Calculated properties

## silicon carbide (SiC) (space group F-43m), V substituting for Si at the Si core of a 30° Shockley partial, Burgers vector 1/6⟨112⟩, line along ⟨110⟩, glide plane (111), core structure: glide set, with its core atoms paired along the line, one defect per 12.3 Å of line
r2SCAN results
dNN(V), bulk, q = +1: 1.92 angstrom
net charge on the vanadium atom from Löwdin population analysis, for the bulk defect with total charge +1: 1.18 e